When In diffusion along the Σ5 (210)[001] symmetric tilt grain boundary in fcc Cu is calculated with DFT (PBEsol) (remark: the same calculation in r2SCAN missed its lab check), the In interstitial/interstitialcy migration energy, [001] direction is 1.30 eV and the In interstitial/interstitialcy migration energy, [1$\bar{2}$0] direction is 1.30 eV.